Calculated properties

When Pca2_1 Hf0.5Zr0.5O2:Sr with 3.12% Sr on the cation sublattice and 1.56% compensating plus 1.56% uncompensated V_O on the O sublattice (stress-free, one quasi-random Zr16Hf15SrO62 cell, uniform polarization reversal through the tetragonal structure) is calculated with DFT (LDA) (remark: the same calculation in r2SCAN+rVV10 missed its lab check; real films switch at far lower fields), the intrinsic coercive field from max. dE/dP along the path, forward switching is 8.6 MV/cm and the backward intrinsic coercive field (maximum-slope estimate from the switching path) is 7.4 MV/cm.

When the band of the Ga-O stretch of O bonded to Al, Ga and In (mixed with the Al-O stretch of O bonded to Al, Ga and In; skeletal bend at In bonded to five O; one mode per cell) at the reacting site after the step O-H* + AlMe3 → O-AlMe2* + CH4 on a-InGaZnO4 (6.9 OH/nm²) (1.2 nm² cell) is calculated with DFT-PBEsol (remark: one small patch, and a learned potential made the glass; the product may have lower forms), the ⟨d⟩ of the stretching bonds is 1.818 angstrom.

We ran r²SCAN+rVV10//rev-vdW-DF2 on the reaction Ni(CH3N(CH2)CH2CH2N(CH3)CH3)Cl2* → NiCl2* + CH3N(CH2)CH2CH2N(CH3)CH3* on Al-terminated Ni2Al3(10-11) (remark: this method puts whole depositions too far uphill) and found that its reaction energy at infinite separation of the adsorbed species is -0.45 eV.

We ran DFT (r2SCAN) on an O atom (bonded to 1 In and 3 Zn; 2.72 Å from the defect) at an O vacancy holding one H (charge -1; as H on metal; the missing O was bonded to 3 In and 2 Zn; nearest metals In at 1.8 Å, Zn at 2.1 Å, In at 2.3 Å, In at 2.8 Å and Zn at 2.9 Å) in amorphous In-Zn oxide (In:Zn = 1:2) (remark: not checked against measurements; a learned potential made the glass; it may ionize in a larger cell; metals trap two of the electrons, and in HSE06 such forms are almost never as stable as charge +1; without the cell's charged background, about 0.2 eV higher per unit of positive charge; with the core hole its sign may differ) and found that its initial-state O 1s core-level shift (CLS) from the mean O binding energy in the defect-free film is 0.07 eV and its initial-state contribution to the O 1s binding energy shift, referenced to the same atom with no defect present is -0.01 eV.